DFT results

## L1₀-ordered AgAu
DFT-r2SCAN results
resistivity times mean free path, ρλ (along c): 10.43 10⁻¹⁶ Ω m²

## AlCu (space group P4/mmm)
PBE+D3(BJ) results
resistivity times mean free path, ρλ (along c): 6.594 10⁻¹⁶ Ω m²